Simulation summary

[r2SCAN] Rh Σ5 (001) twist GB (fcc) with Ru, A = 0.72 nm² per solute (remark: not checked against measurements): free-surface segregation energy from a substitutional site in bulk Rh (negative if bound) (solute at its most stable site on either fracture surface) = -0.12 eV